Ga<sub>6</sub>P<sub>3</sub>As<sub>2</sub>Sb in No. 156, neutral missing Ga atom (v<sub>Ga</sub>) (next to 4 P), 36-site supercell
functional: DFT-PBE
avg. 1NN radial relaxation around the defect (+ outward, − inward): -0.087 angstrom
max. displacement of host atoms: 0.222 angstrom

Zn<sub>6</sub>S<sub>4</sub>SeTe in No. 156, neutral missing Zn atom (v<sub>Zn</sub>) (site 3 of 6), 36-site supercell
functional: DFT-PBEsol
avg. 1NN radial relaxation around the defect (+ outward, − inward): -0.054 angstrom
max. displacement of host atoms: 0.225 angstrom

Mg<sub>2</sub>Cd<sub>2</sub>SeTe<sub>3</sub> in No. 47, neutral missing Se atom (v<sub>Se</sub>), 32-site supercell
functional: DFT-r2SCAN
avg. 1NN radial relaxation around the defect (+ outward, − inward): 0.272 angstrom
max. displacement of host atoms: 0.327 angstrom

Sn2SSe2Te in P3m1, neutral Te-on-Se antisite (site 2 of 2), 24-atom cell
functional: PBE+D3(BJ)
avg. 1NN radial relaxation around the defect (+ outward, − inward): 0.030 angstrom
max. displacement of host atoms: 0.057 angstrom

CdZnO<sub>2</sub> in No. 156, neutral missing Cd atom (v<sub>Cd</sub>), 36-site supercell
functional: DFT-r2SCAN
avg. 1NN radial relaxation around the defect (+ outward, − inward): 0.014 angstrom
max. displacement of host atoms: 0.135 angstrom

Hf3Zr2N5 in R-3m, neutral N vacancy (next to 6 Zr), 30-atom cell
functional: DFT-PBE
avg. 1NN radial relaxation around the defect (+ outward, − inward): 0.058 angstrom
max. displacement of host atoms: 0.063 angstrom

HfZrC<sub>2</sub> in No. 129, neutral Zr-on-Hf antisite (Zr<sub>Hf</sub>), 32-site supercell
functional: DFT-PBEsol
avg. 1NN radial relaxation around the defect (+ outward, − inward): 0.013 angstrom
max. displacement of host atoms: 0.015 angstrom

gallium monophosphide in No. 166, neutral missing Ga atom (v<sub>Ga</sub>), 28-site supercell
functional: DFT (LDA)
avg. 1NN radial relaxation around the defect (+ outward, − inward): -0.039 angstrom
max. displacement of host atoms: 0.480 angstrom